Computed values

Formula; Symmetry; Case; Functional; Remark; Result
triclinic Sr7Mg16VO24 (strontium magnesium vanadium oxide); P1; -; PBE0; the magnetic order is undecided; "largest atomic moment 2.13 μB; magnetisation 0.06 T"
bixbyite indium oxide; -; lithium interstitial defect (Li_i); r²SCAN; -; "volume that one added Li atom takes up 10.7 Å³; change of the cell's net moment with one Li atom added 0.00 μB"
(221)-oriented tetragonal Ta-Zn-Al compound TaZn2Al surface; P4/mmm; -; r²SCAN; -; surface energy 2.07 J/m²
(101)-oriented triclinic Li2C2N8·2H2O surface; P-1; -; band alignment in G0W0 (on r2SCAN's bands); -; "ionisation energy by G0W0 8.95 eV; electron affinity by G0W0 at the most stable face 1.62 eV"